Calculated properties

Formula & Space group & System & Functional & Result \\
\hline
PbS$_2$Zn & R$\bar{3}$m & biaxially strained by -1.5% in the (0001) plane & rev-vdW-DF2 & unit cell dimension a 3.866 Å; lattice parameter c 46.65 Å; crystallographic density D$_x$ 5.555 g/cm3; mean nearest-neighbour (NN) spacing 2.493 Å; shortest center-to-vertex distance in the Pb coordination polyhedron 2.678 Å; longest Pb bond length in the first coordination shell 2.678 Å \\
NbSi$_4$TiW$_2$ & Pmm2 & - & DFT-PBE & unit cell dimension a 3.016 Å; unit-cell parameter b 7.782 Å; lattice parameter c 5.200 Å; crystallographic density D$_x$ 8.444 g/cm3; mean nearest-neighbour (NN) spacing 2.582 Å; shortest center-to-vertex distance in the Si coordination polyhedron 2.556 Å \\